compound  space group  functional  result
monoclinic Cu2InSi  P2_1/m  r2SCAN  imaginary part of the dielectric constant due to interband transitions at 0.5 eV 71; imaginary part of the dielectric constant due to interband transitions at 0.75 eV 49; imaginary part of the dielectric constant due to interband transitions at 1 eV 41; imaginary part of the dielectric constant due to interband transitions at 1.25 eV 36; imaginary part of the dielectric constant due to interband transitions at 1.5 eV 34; imaginary part of the dielectric constant due to interband transitions at 2 eV 24
monoclinic CaAu3Al3  P2_1/m  r2SCAN  imaginary part of the dielectric constant due to interband transitions at 0.5 eV 110; imaginary part of the dielectric constant due to interband transitions at 0.75 eV 78; imaginary part of the dielectric constant due to interband transitions at 1 eV 51; imaginary part of the dielectric constant due to interband transitions at 1.25 eV 37; imaginary part of the dielectric constant due to interband transitions at 1.5 eV 24; imaginary part of the dielectric constant due to interband transitions at 2 eV 14
hexagonal Ba2AuZnGe2  P-6m2  r2SCAN  imaginary part of the dielectric constant due to interband transitions at 3 eV 6.5; imaginary part of the dielectric constant due to interband transitions at 5 eV 7.2
orthorhombic CaRu2CP  Cmcm  r2SCAN  imaginary part of the dielectric constant due to interband transitions at 0.5 eV 38; imaginary part of the dielectric constant due to interband transitions at 0.75 eV 32; imaginary part of the dielectric constant due to interband transitions at 1 eV 28; imaginary part of the dielectric constant due to interband transitions at 1.25 eV 21; imaginary part of the dielectric constant due to interband transitions at 1.5 eV 16; imaginary part of the dielectric constant due to interband transitions at 2 eV 14
orthorhombic Ag3GaAl2  Pmmn  r2SCAN  imaginary part of the dielectric constant due to interband transitions at 3 eV 13; imaginary part of the dielectric constant due to interband transitions at 5 eV 3.3
tetragonal NiRh2Zn  I-4m2  r2SCAN  imaginary part of the dielectric constant due to interband transitions at 0.5 eV 115; imaginary part of the dielectric constant due to interband transitions at 0.75 eV 78; imaginary part of the dielectric constant due to interband transitions at 1 eV 63; imaginary part of the dielectric constant due to interband transitions at 1.25 eV 46; imaginary part of the dielectric constant due to interband transitions at 1.5 eV 49; imaginary part of the dielectric constant due to interband transitions at 2 eV 37
orthorhombic NiRhAl2  Pmma  r2SCAN  imaginary part of the dielectric constant due to interband transitions at 3 eV 8.6; imaginary part of the dielectric constant due to interband transitions at 5 eV 6.6
hexagonal Cr2CAs  P6_3/mmc  r2SCAN  imaginary part of the dielectric constant due to interband transitions at 3 eV 17; imaginary part of the dielectric constant due to interband transitions at 5 eV 11
Ba2MgAu6Al  R-3m  r2SCAN  imaginary part of the dielectric constant due to interband transitions at 3 eV 6.5; imaginary part of the dielectric constant due to interband transitions at 5 eV 4.5
monoclinic Sr2PtZn2  C2/m  r2SCAN  imaginary part of the dielectric constant due to interband transitions at 3 eV 7.3; imaginary part of the dielectric constant due to interband transitions at 5 eV 3.6
NbV2Ga2  C2/m  r2SCAN  imaginary part of the dielectric constant due to interband transitions at 3 eV 19; imaginary part of the dielectric constant due to interband transitions at 5 eV 10
cubic Rh3InC  Pm-3m  r2SCAN  imaginary part of the dielectric constant due to interband transitions at 0.5 eV 33; imaginary part of the dielectric constant due to interband transitions at 0.75 eV 52; imaginary part of the dielectric constant due to interband transitions at 1 eV 36; imaginary part of the dielectric constant due to interband transitions at 1.25 eV 32; imaginary part of the dielectric constant due to interband transitions at 1.5 eV 27; imaginary part of the dielectric constant due to interband transitions at 2 eV 24
monoclinic Ca3Ni4Ga2  C2/m  r2SCAN  imaginary part of the dielectric constant due to interband transitions at 0.5 eV 67; imaginary part of the dielectric constant due to interband transitions at 0.75 eV 44; imaginary part of the dielectric constant due to interband transitions at 1 eV 21; imaginary part of the dielectric constant due to interband transitions at 1.25 eV 16; imaginary part of the dielectric constant due to interband transitions at 1.5 eV 16; imaginary part of the dielectric constant due to interband transitions at 2 eV 13
cubic Sc2AgZn  Fm-3m  r2SCAN  imaginary part of the dielectric constant due to interband transitions at 3 eV 8.6; imaginary part of the dielectric constant due to interband transitions at 5 eV 6.8
Rh3PtZn4  R-3m  r2SCAN  imaginary part of the dielectric constant due to interband transitions at 0.5 eV 21; imaginary part of the dielectric constant due to interband transitions at 0.75 eV 16; imaginary part of the dielectric constant due to interband transitions at 1 eV 15; imaginary part of the dielectric constant due to interband transitions at 1.25 eV 13; imaginary part of the dielectric constant due to interband transitions at 1.5 eV 13; imaginary part of the dielectric constant due to interband transitions at 2 eV 16
monoclinic Ag2Al  P2_1/m  r2SCAN  imaginary part of the dielectric constant due to interband transitions at 0.5 eV 73; imaginary part of the dielectric constant due to interband transitions at 0.75 eV 48; imaginary part of the dielectric constant due to interband transitions at 1 eV 40; imaginary part of the dielectric constant due to interband transitions at 1.25 eV 30; imaginary part of the dielectric constant due to interband transitions at 1.5 eV 21; imaginary part of the dielectric constant due to interband transitions at 2 eV 19
monoclinic Ca3Ni2Si4  C2/m  r2SCAN  imaginary part of the dielectric constant due to interband transitions at 0.5 eV 64; imaginary part of the dielectric constant due to interband transitions at 0.75 eV 32; imaginary part of the dielectric constant due to interband transitions at 1 eV 18; imaginary part of the dielectric constant due to interband transitions at 1.25 eV 19; imaginary part of the dielectric constant due to interband transitions at 1.5 eV 13; imaginary part of the dielectric constant due to interband transitions at 2 eV 11
tetragonal Sr2Pd4AsP3  P-4m2  r2SCAN  imaginary part of the dielectric constant due to interband transitions at 0.5 eV 73; imaginary part of the dielectric constant due to interband transitions at 0.75 eV 45; imaginary part of the dielectric constant due to interband transitions at 1 eV 29; imaginary part of the dielectric constant due to interband transitions at 1.25 eV 30; imaginary part of the dielectric constant due to interband transitions at 1.5 eV 19; imaginary part of the dielectric constant due to interband transitions at 2 eV 8.3
cubic La12Rh6Sn  Im-3  r2SCAN  imaginary part of the dielectric constant due to interband transitions at 0.5 eV 58; imaginary part of the dielectric constant due to interband transitions at 0.75 eV 43; imaginary part of the dielectric constant due to interband transitions at 1 eV 43; imaginary part of the dielectric constant due to interband transitions at 1.25 eV 39; imaginary part of the dielectric constant due to interband transitions at 1.5 eV 28; imaginary part of the dielectric constant due to interband transitions at 2 eV 17
tetragonal La2Pd2Zn  P4/mbm  r2SCAN  imaginary part of the dielectric constant due to interband transitions at 0.5 eV 70; imaginary part of the dielectric constant due to interband transitions at 0.75 eV 50; imaginary part of the dielectric constant due to interband transitions at 1 eV 46; imaginary part of the dielectric constant due to interband transitions at 1.25 eV 28; imaginary part of the dielectric constant due to interband transitions at 1.5 eV 20; imaginary part of the dielectric constant due to interband transitions at 2 eV 13
monoclinic CePr3Pm2N6  C2/m  r2SCAN  imaginary part of the dielectric constant due to interband transitions at 3 eV 6.0; imaginary part of the dielectric constant due to interband transitions at 5 eV 3.3
orthorhombic La2PdPtZn4  Amm2  r2SCAN  imaginary part of the dielectric constant due to interband transitions at 0.5 eV 70; imaginary part of the dielectric constant due to interband transitions at 0.75 eV 39; imaginary part of the dielectric constant due to interband transitions at 1 eV 29; imaginary part of the dielectric constant due to interband transitions at 1.25 eV 24; imaginary part of the dielectric constant due to interband transitions at 1.5 eV 20; imaginary part of the dielectric constant due to interband transitions at 2 eV 22
hexagonal CaBi  P6_3/mmc  r²SCAN+rVV10  imaginary part of the dielectric constant due to interband transitions at 0.5 eV 0.40; imaginary part of the dielectric constant due to interband transitions at 0.75 eV 0.05; imaginary part of the dielectric constant due to interband transitions at 1 eV 0.10; imaginary part of the dielectric constant due to interband transitions at 1.25 eV 0.13; imaginary part of the dielectric constant due to interband transitions at 1.5 eV 0.16; imaginary part of the dielectric constant due to interband transitions at 2 eV 0.51
trigonal La3Rh9GeB2  P-3m1  r2SCAN  imaginary part of the dielectric constant due to interband transitions at 0.5 eV 6.9; imaginary part of the dielectric constant due to interband transitions at 0.75 eV 5.2; imaginary part of the dielectric constant due to interband transitions at 1 eV 12; imaginary part of the dielectric constant due to interband transitions at 1.25 eV 22; imaginary part of the dielectric constant due to interband transitions at 1.5 eV 34; imaginary part of the dielectric constant due to interband transitions at 2 eV 25